Simulation summary

Si2CGe (space group P3m1), neutral Si vacancy (next to 3 C), 32-atom cell by LDA (remark: doubtful) -> electronic density of states near the Fermi level (within about 0.4 eV) 0.146 states/eV per atom
PbPtTh (space group P-62m, #189) by rev-vdW-DF2 -> electronic density of states near the Fermi level (within about 0.4 eV) 0.717 states/eV per atom
Ge2SSe3, neutral Se vacancy (site 1 of 3) in a sheet, 36-atom cell by PBE+D3 -> electronic density of states near the Fermi level (within about 0.4 eV) 0.211 states/eV per atom
HfTiGe2Si2 (space group F222), Zr substituting for Ti, 1 in 6 by PBE -> electronic density of states near the Fermi level (within about 0.4 eV) 0.356 states/eV per atom
ordered TiSe0.5S0.5 (space group Pmm2, #25), P_S defect, biaxially strained by +1.2% in the (010) plane ({11-20} in parent hexagonal indices), 1 out of 8 replaced by LDA -> electronic density of states near the Fermi level (within about 0.4 eV) 0.393 states/eV per atom
Hf2ZrTiNb2N6 (space group C2) by SCAN -> electronic density of states near the Fermi level (within about 0.4 eV) 0.341 states/eV per atom
CSi5 (space group I-4m2, #119), P_Si defect (site 2 of 3), substituted fraction x = 1/45 by GFN1-xTB (tight binding) -> electronic density of states near the Fermi level (within about 0.4 eV) 0.124 states/eV per atom
dhcp Pd (space group P63/mmc, #194), ε_biaxial = +1%, strain plane (0001) by PBE (remark: doubtful) -> electronic density of states near the Fermi level (within about 0.4 eV) 1.699 states/eV per atom
ordered MgCrPBr0.75Cl0.25 (space group Imm2, #44) by PBEsol -> electronic density of states near the Fermi level (within about 0.4 eV) 0.377 states/eV per atom, spin polarization near EF 98.89 %, largest on-site spin moment 3.562 Bohr magnetons, E_mix (ref. MgCrPBr and MgCrPCl, both Pmm2) 1.673 meV atom⁻¹
CHf4N5Nb2 (space group P-3m1, #164), O_N defect (site 3 of 3), 5% O substitution by PBEsol -> electronic density of states near the Fermi level (within about 0.4 eV) 0.246 states/eV per atom
MoS3SeTa (space group P3m1, #156), As_Se defect, substituted fraction x = 1/4 by PBE+D3(BJ) (remark: doubtful) -> electronic density of states near the Fermi level (within about 0.4 eV) 0.503 states/eV per atom
NbSSe (space group P-3m1), W substituting for Nb, 1 in 8 by PBEsol (remark: doubtful) -> electronic density of states near the Fermi level (within about 0.4 eV) 0.631 states/eV per atom
ZrZn2Al (space group P4/mmm), Cd substituting for Al, 12.5% Cd by PBE -> electronic density of states near the Fermi level (within about 0.4 eV) 0.381 states/eV per atom
C3NbTa2 (space group P-3m1, #164), Vac_Ta^0 defect, 24-atom host supercell by PBEsol -> electronic density of states near the Fermi level (within about 0.4 eV) 0.290 states/eV per atom
S2Ta, In_Ta defect in a sheet, 14.3% In substitution by PBE -> electronic density of states near the Fermi level (within about 0.4 eV) 0.367 states/eV per atom
Ag2CdNI (space group P4/mmm) by PBE -> electronic density of states near the Fermi level (within about 0.4 eV) 0.117 states/eV per atom, highest Gamma-point phonon wavenumber of the calculated cell 503.9 cm^-1